Task: estimate the WC result for Hf$_{2}$TaGeO$_{8}$ (space group Pmm2, no. 25) (at 6 GPa).
Answer: density of states within about 0.4 eV of the Fermi level 0.174 states/eV per atom

Task: estimate the rev-vdW-DF2 result for Ti$_{2}$WMoS$_{8}$ (space group P3m1, no. 156) (+1.2% shear strain between [1-100] and [11-20]).
Answer: density of states within about 0.4 eV of the Fermi level 0.198 states/eV per atom, energy relative to the unstrained cell 0.532 meV/atom and shear stress 0.780 GPa

Task: estimate the LDA result for RuCuAl$_{2}$ (space group Cmmm, no. 65) (on the lattice of CoCuAl2).
Answer: density of states within about 0.4 eV of the Fermi level 0.506 states/eV per atom

Task: estimate the r2SCAN result for LuPtBi (space group P4/nmm, no. 129) (remark: doubtful).
Answer: density of states within about 0.4 eV of the Fermi level 0.333 states/eV per atom

Q: What does PBEsol+SOC give for Hf$_{2}$Zr$_{3}$Ti$_{3}$Si$_{8}$ (space group Pmm2, no. 25) (at 12 GPa)?
A: The density of states within about 0.4 eV of the Fermi level is 0.517 states/eV per atom.

Task: estimate the PBE+D3(BJ) result for AlB$_{2}$As$_{3}$ (space group P-3m1, no. 164) (at 4.5 GPa).
Answer: density of states within about 0.4 eV of the Fermi level 0.335 states/eV per atom

Task: estimate the PBEsol result for Re2RuPtSi2 (space group Pmn21) (+0.8% biaxial strain in the (010) plane).
Answer: density of states within about 0.4 eV of the Fermi level 0.574 states/eV per atom

Task: estimate the vdW-DF-cx result for Ga2NAs (space group Cm) (-1% biaxial strain in the (001) plane).
Answer: density of states within about 0.4 eV of the Fermi level 0.091 states/eV per atom, energy relative to the unstrained cell 1.865 meV/atom and mean in-plane stress, positive in tension -1.646 GPa